Crystal; Symmetry; measured; Functional; Result
Na2CaZrO4; P1; -; PBE0; "calculated minimum vertical gap between the valence and conduction bands 6.09 eV; crystal density 3.89 g/cc"
MgIn2S4; Fd-3m; -; HSE06; calculated minimum vertical gap between the valence and conduction bands 2.75 eV
marcasite FeTe2; Pnnm; -; HSE06; calculated minimum vertical gap between the valence and conduction bands 1.47 eV
PTO (PbTiO3); R3m; PbTiO3 (P4mm): density 7.9 g/cm³ (single crystal); HSE06; "calculated minimum vertical gap between the valence and conduction bands 3.65 eV; crystal density 8.06 g/cc; ΔE vs. competing phases 26 meV per atom"
LaThN2Br; C2/m; -; HSE06; calculated minimum vertical gap between the valence and conduction bands 2.51 eV
Rb2NaAlCl6; Fm-3m; -; PBEsol; calculated minimum vertical gap between the valence and conduction bands 4.17 eV
Ge5Sb2Se8; Cm; -; rev-vdW-DF2; calculated minimum vertical gap between the valence and conduction bands 0.12 eV
YSc3(BO3)4; R32; -; r2SCAN; calculated minimum vertical gap between the valence and conduction bands 5.33 eV
Rb2KTiOF5; I4; -; HSE06; calculated minimum vertical gap between the valence and conduction bands 6.23 eV
SrCdBiH; R-3m; -; r2SCAN; calculated minimum vertical gap between the valence and conduction bands 0.15 eV
Cs2HgTiF6; Fm-3m; -; HSE06; calculated minimum vertical gap between the valence and conduction bands 3.25 eV
thorutite (thorium titanate); -; -; HSE06; calculated minimum vertical gap between the valence and conduction bands 4.96 eV
CuHgSeCl; Pbam; -; HSE06; calculated minimum vertical gap between the valence and conduction bands 1.57 eV
Li3ZnNCl2; R3m; -; HSE06; calculated minimum vertical gap between the valence and conduction bands 1.79 eV
CaLa2GeCl4; R-3m; -; HSE06; calculated minimum vertical gap between the valence and conduction bands 1.29 eV
SiICl; P21/m; -; HSE06; calculated minimum vertical gap between the valence and conduction bands 2.12 eV
LuTaO4; P21; -; HSE06; calculated minimum vertical gap between the valence and conduction bands 4.95 eV
Cs2SrTa2O7; C2/c; -; r2SCAN; calculated minimum vertical gap between the valence and conduction bands 4.73 eV
chalcopyrite AgAlSe2; I-42d; band gap 2.55 eV (chalcopyrite); HSE06; calculated minimum vertical gap between the valence and conduction bands 2.31 eV
Mg2AsI; P-3m1; -; HSE06; calculated minimum vertical gap between the valence and conduction bands 2.93 eV
AuCrS2; R-3m; -; HSE06; calculated minimum vertical gap between the valence and conduction bands 2.53 eV
KCaBr2Cl; Cmcm; -; HSE06; calculated minimum vertical gap between the valence and conduction bands 6.00 eV
Li2SbO(PO4); P4/ncc; -; HSE06; calculated minimum vertical gap between the valence and conduction bands 5.11 eV
RbCuMgSe2; I-4m2; -; HSE06; "calculated minimum vertical gap between the valence and conduction bands 2.45 eV; crystal density 4.34 g/cc; ΔE vs. competing phases -37 meV per atom"